Cu4 Ni1 [R-3m, #166], +3.6% [1-100]/[0001] shear strain by MACE-MPA-0 (machine-learned potential) => elastic strain energy 2.020 meV per atom, shearing stress (τ) 1.491 GPa
CdHgSSe [Pmm2], +2.4% biaxial strain in the (001) plane by PBE => elastic strain energy 3.683 meV per atom, mean in-plane normal stress in the tension-positive convention 0.907 GPa
N5 Nb1 Ti4 [C2/m, #12], biaxial ε<sub>∥</sub> = +1%, (010) plane by SevenNet-l3i5 (machine-learned potential) => elastic strain energy 2.977 meV per atom, mean in-plane normal stress in the tension-positive convention 4.850 GPa
ordered MoS<sub>1.5</sub>Se<sub>0.5</sub> [R3m, #160], (0001) in-plane biaxial strain of -3%, no out-of-plane cell relaxation by MACE-MPA-0+D3(BJ) (machine-learned potential) => elastic strain energy 38.37 meV per atom, mean in-plane normal stress in the tension-positive convention -12.23 GPa
Bi2 Te3, atomically thin sheet, -1% equibiaxial in-plane strain by PBE+D3 => elastic strain energy 1.582 meV per atom, average in-plane stress (tensile positive) -0.762 N/m
CdI2-type HfSe<sub>2</sub>, -0.5% [11-20] uniaxial strain by PBE+D3(BJ) => elastic strain energy 0.302 meV per atom, applied uniaxial stress (σ > 0 for tension) -0.577 GPa
In6P2As3Sb [P3m1], +3% biaxial strain in the (0001) plane, other dimensions held by PET-OMAD-S (machine-learned potential) => elastic strain energy 16.91 meV per atom, mean in-plane normal stress in the tension-positive convention 3.729 GPa
In6 Se7 [P2<sub>1</sub>/m, #11], -2% [100] uniaxial strain by PBEsol => elastic strain energy 1.722 meV per atom, applied uniaxial stress (σ > 0 for tension) -1.090 GPa
rock-salt LaN, biaxial ε<sub>∥</sub> = +3%, (001) plane by PBEsol+SOC => elastic strain energy 21.50 meV per atom, mean in-plane normal stress in the tension-positive convention 6.151 GPa
Cd1 Cu2 Sn1 [P-6m2, #187], biaxial ε<sub>∥</sub> = +1.2%, (11-20) plane by PBEsol (remark: doubtful) => elastic strain energy 0.732 meV per atom
PtBiTe [P213], -0.5% biaxial strain in the (001) plane by SevenNet-0 (machine-learned potential) => elastic strain energy 0.347 meV per atom, mean in-plane normal stress in the tension-positive convention -0.430 GPa
Ag3 Co2 Cu1 [P2/m, #10], +2.25% [100]/[010] shear strain by EAM (force field) => elastic strain energy 1.255 meV per atom, shearing stress (τ) 1.225 GPa